monoclinic MnHCl$_4$ (C2/c) was studied in r2SCAN+U+rVV10, where its electron effective mass equals 2.90 m₀. RbCuMgCl6 (C2) was studied in r2SCAN+rVV10, where its electron effective mass equals 3.50 m₀. Within r2SCAN+rVV10, Cu2MoSe4 (P-42m) is found to have an electron effective mass of 1.10 m₀. orthorhombic CuPbNaO$_4$ (Imma) was studied in r2SCAN, where its electron effective mass equals 3.70 m₀.